At the r²SCAN level, MoSi (P4/nmm) shows a calculated band gap of 0.00 eV.
At the r²SCAN+rVV10 level, a (01-11)-oriented K3Bi2I6Br3 surface (#164) (remark: perhaps lowered by a distortion) shows a surface energy of 0.13 J/m2.
At the r²SCAN+rVV10 level, a (112)-oriented YRu2CP surface (#63) shows a work function of 4.13 eV.
According to r²SCAN, TaV (#65) has a shear modulus of 67 GPa and a Young's modulus of 177 GPa.
According to r²SCAN+U, Mn4Ta2O9 (#165) has a free energy of adsorbed OH of 0.83 eV, an overpotential of oxygen evolution of 0.52 V, a free energy of the step from OH to O of 1.75 eV and a distance from 1.6 eV of the free energy of the step from OH to O of 0.15 eV.
According to r²SCAN, a (110)-oriented PbPtSe surface (#198) has a work function of 4.17 eV.
At the r²SCAN level, Mo27C26 (#187) (ISPIN = 1) shows a density of 8.65 g/cm³, a cohesive energy of 6.73 eV/atom and a states at Fermi level of 0.224 per eV per atom.
At the r²SCAN level, a (001)-oriented GdCo2Si2 surface (#139) shows a work function of 2.69 eV.
According to r²SCAN, a (100)-oriented indium monoxide surface (#61) has a surface energy of 0.96 J/m2.
At the r²SCANh level, Sc3GaN2 (P63/mmc) shows a calculated band gap of 0.00 eV.
At the r²SCAN level, Zr5N4 (P-3m1) shows a net moment of 0.00 μB/atom.
At the RPBE level, the (100) surface of Mn3Co4Si (I4/mmm) shows an adsorption energy of H by RPBE of -0.68 eV, an adsorption energy of S by RPBE of -2.428 eV and an adsorption energy of H less that of S by RPBE of 1.75 eV.
According to r²SCAN, ordered Hf0.875Zr0.125O2 (#1) has a depth of the self-trapped hole's level of 1.60 eV and a hole self-trapping energy of 0.541 eV.
At the r²SCAN level, Nb4GaSnC2 (#187) shows a shear modulus of 95 GPa and a Young's modulus of 243 GPa.
At the r²SCAN+rVV10 level, LaMg3Ag2 (#191) shows a bulk modulus of 55 GPa.
At the r²SCAN level, a (112)-oriented CsTaN2 surface (#122) (remark: may be polar) shows a surface energy of 1.57 J/m2.
According to r²SCAN, PdPt6Sb (#225) has a net moment of 0.00 μB/atom.
At the band alignment (HSE06, as a correction to r²SCAN) level, a (001)-oriented Lu2Te4O11 surface (#15) shows a barrier for electrons from InP by HSE06 of 2.80 eV, a barrier for holes from InP by HSE06 of 0.56 eV and a limiting barrier from InP by HSE06 at the most stable face of 0.56 eV.
According to r²SCAN, Dy2Ni2Hg (#65) (remark: 4f moments left out) has a net moment of 0.00 μB/atom.
At the r²SCAN level, a (310)-oriented Fe2BeSi surface (#139) shows a work function of 4.43 eV.
At the a search for surface states (r²SCAN+rVV10) level, CuMgInTe3 (#20) (remark: may differ on a face or cut of like energy) shows a calculated part of the gap that surface states fill of 0.05 eV, a calculated reach of filled surface states into the gap of 0.05 eV and a calculated reach of empty surface states into the gap of 0.00 eV.
At the r²SCAN+rVV10 level, Bi2NiO6 (#150) shows a net moment of 0.00 μB/atom.
At the HSEsol level, RhZn8Si7Sb16 (#82) shows a volume of 26.6 Å³/atom.
According to RPBE, a (010)-oriented Hg2CdS3 surface (#9) (remark: relaxed again to a volume 9% larger than its try's) has an adsorption energy of H by RPBE of 0.50 eV.